Simulation summary

With DFT-PBEsol, we obtain for KBaGa in P-3m1 (wavelength: 633, thickness: 10) a color coordinate b* of 12, a C* (CIE L*C*h) of 12, a solar-weighted absorptance of a planar surface of 48 %, a luminous transmittance in daylight (10 nm film) of 54 %, a photon-energy span of the hyperbolic band of 0.00 eV and a reflectance difference between polarizations at 633 nm of 22 points.
Calculations on TiNb3C4 in Cmmm (wavelength: 555, thickness: 200) with DFT-PBEsol yield a color coordinate b* of -1, a C* (CIE L*C*h) of 3, a solar-weighted absorptance of a planar surface of 44 %, a luminous transmittance in daylight (200 nm film) of 0.00 %, a photon-energy span of the hyperbolic band of 0.00 eV and a reflectance difference between polarizations at 555 nm of 0 points.
With DFT (r2SCAN), we obtain for CrGa2 in C2/c, no. 15 (wavelength: 633, thickness: 10) a color coordinate b* of 1, a C* (CIE L*C*h) of 2, a solar-weighted absorptance of a planar surface of 41 %, a luminous transmittance in daylight (10 nm film) of 16 %, a photon-energy span of the hyperbolic band of 0.00 eV and a reflectance difference between polarizations at 633 nm of 10 points.
Calculations on NdAuGa3 in I4mm, no. 107 (wavelength: 300, thickness: 10) with DFT-PBEsol yield a color coordinate b* of 4, a C* (CIE L*C*h) of 4, a solar-weighted absorptance of a planar surface of 37 %, a luminous transmittance in daylight (10 nm film) of 16 %, a photon-energy span of the hyperbolic band of 0.00 eV and a reflectance difference between polarizations at 300 nm of 4 points.
Calculations on Ga3Te in R-3m, no. 166 (wavelength: 633, thickness: 10) with DFT-PBEsol yield a color coordinate b* of -1, a C* (CIE L*C*h) of 1, a solar-weighted absorptance of a planar surface of 20 %, a luminous transmittance in daylight (10 nm film) of 13 %, a photon-energy span of the hyperbolic band of 0.00 eV and a reflectance difference between polarizations at 633 nm of 1 points.
Calculations on Li6Sr5 in Cmmm, no. 65 (wavelength: 555, thickness: 10) with DFT-PBEsol yield a color coordinate b* of 5, a C* (CIE L*C*h) of 5, a solar-weighted absorptance of a planar surface of 19 %, a luminous transmittance in daylight (10 nm film) of 71.8 %, a photon-energy span of the hyperbolic band of 0.00 eV and a reflectance difference between polarizations at 555 nm of 5 points.
Calculations on IrAl5 in I4/mcm (wavelength: 633, thickness: 10) with DFT (r2SCAN) yield a color coordinate b* of 1, a C* (CIE L*C*h) of 1, a solar-weighted absorptance of a planar surface of 48 %, a luminous transmittance in daylight (10 nm film) of 18 %, a photon-energy span of the hyperbolic band of 0.00 eV and a reflectance difference between polarizations at 633 nm of 8 points.
With DFT-PBEsol, we obtain for Mg3PtAl3Ge2 in P-62m, no. 189 (wavelength: 532, thickness: 10) a color coordinate b* of -4, a C* (CIE L*C*h) of 7, a solar-weighted absorptance of a planar surface of 40 %, a luminous transmittance in daylight (10 nm film) of 13 %, a photon-energy span of the hyperbolic band of 0.00 eV and a reflectance difference between polarizations at 532 nm of 15 points.
With DFT (r2SCAN), we obtain for platinum digermanide (PtGe2) in Pnnm, no. 58 (wavelength: 633, thickness: 10) a color coordinate b* of -6, a C* (CIE L*C*h) of 6, a solar-weighted absorptance of a planar surface of 51 %, a luminous transmittance in daylight (10 nm film) of 29 %, a photon-energy span of the hyperbolic band of 0.01 eV and a reflectance difference between polarizations at 633 nm of 11 points.
With DFT (r2SCAN), we obtain for Zr5Si3N in P63/mcm (wavelength: 920, thickness: 10) a color coordinate b* of 0.0, a C* (CIE L*C*h) of 1, a solar-weighted absorptance of a planar surface of 50 %, a luminous transmittance in daylight (10 nm film) of 24 %, a photon-energy span of the hyperbolic band of 0.00 eV and a reflectance difference between polarizations at 920 nm of 3 points.
Calculations on C15b ZrCu5 (wavelength: 633, thickness: 10) with DFT-PBEsol yield a color coordinate b* of 3, a C* (CIE L*C*h) of 5, a solar-weighted absorptance of a planar surface of 38 %, a luminous transmittance in daylight (10 nm film) of 22 %, a photon-energy span of the hyperbolic band of 0.00 eV and a reflectance difference between polarizations at 633 nm of 0 points.
Calculations on K3Tl4Te4 in Immm, no. 71 (wavelength: 555, thickness: 200) with DFT-PBEsol yield a color coordinate b* of -4, a C* (CIE L*C*h) of 4, a solar-weighted absorptance of a planar surface of 66 %, a luminous transmittance in daylight (200 nm film) of 0.00 %, a photon-energy span of the hyperbolic band of 0.13 eV and a reflectance difference between polarizations at 555 nm of 6 points.
With DFT (r2SCAN), we obtain for TbPt2Cu3 in P6/mmm, no. 191 (wavelength: 1240, thickness: 200) a color coordinate b* of 7, a C* (CIE L*C*h) of 7, a solar-weighted absorptance of a planar surface of 33 %, a luminous transmittance in daylight (200 nm film) of 0.00 %, a photon-energy span of the hyperbolic band of 0.00 eV and a reflectance difference between polarizations at 1240 nm of 13 points.
Calculations on Sc5SbSe4 in Immm, no. 71 (wavelength: 555, thickness: 200) with DFT-PBEsol yield a color coordinate b* of 0.0, a C* (CIE L*C*h) of 0.0, a solar-weighted absorptance of a planar surface of 50 %, a luminous transmittance in daylight (200 nm film) of 0.00 %, a photon-energy span of the hyperbolic band of 0.00 eV and a reflectance difference between polarizations at 555 nm of 2 points.
Calculations on Er6Ga2Al in Pnma, no. 62 (wavelength: 633, thickness: 10) with r2SCAN+rVV10 yield a color coordinate b* of 5, a C* (CIE L*C*h) of 5, a solar-weighted absorptance of a planar surface of 43 %, a luminous transmittance in daylight (10 nm film) of 25 %, a photon-energy span of the hyperbolic band of 0.00 eV and a reflectance difference between polarizations at 633 nm of 8 points.
With DFT-PBEsol, we obtain for La4In2O in I4/mmm, no. 139 (wavelength: 633, thickness: 10) a color coordinate b* of 5, a C* (CIE L*C*h) of 5, a solar-weighted absorptance of a planar surface of 44 %, a luminous transmittance in daylight (10 nm film) of 33 %, a photon-energy span of the hyperbolic band of 0.00 eV and a reflectance difference between polarizations at 633 nm of 10 points.